Calculated properties

Mg3CTe in Pm-3m, +1.6% biaxial strain in the (001) plane
functional: PBEsol
remark: doubtful
direction-averaged optical dielectric constant: 12.16

BST50 in No. 8, sheared by +3.6% between the [100] and [010] axes
functional: PBE
mean nearest-neighbour distance: 2.052 Å
shortest Sr–neighbor distance in the first coordination shell: 2.653 Å
longest Sr–X distance (X = first-shell neighbor): 3.010 Å

Co2GeSi in No. 31
functional: LDA
remark: doubtful: it includes the strain energy of another functional's geometry
enthalpy of formation: -0.47 eV per atom

Sr3Zr2HfO9 in No. 164
functional: revTPSS
hole effective mass (harmonic mean over directions): 1.239 m_0